Compound & Space group & Case & Theory & Remark & Result & experiment \\
\hline
diamond cubic Si & Fd$\bar{3}$m & Re substitutional, overall spin moment 1 μB when the defect charge is 0, 0 μB when it is -1 & DFT-HSE06 & - & (0/-) level relative to the valence band maximum 0.47 eV; (0/-) level's depth below the conduction band minimum 0.67 eV & Si (Fd-3m): defect level below the conduction band = 0.07 eV (single crystal, for Re, acceptor, DLTS) \\
TaF$_5$ + Al(N(CH$_3$)$_2$)3 → Ta(N(CH$_3$)$_2$)F$_4$ + Al(N(CH$_3$)$_2$)2F (ligand exchange, gas phase) & - & - & PBE0-D3(BJ)//ωB97X-D3(BJ) & not checked against measurements & ΔH$_{rxn}$ at 298 K -54.6 kJ mol⁻¹ & - \\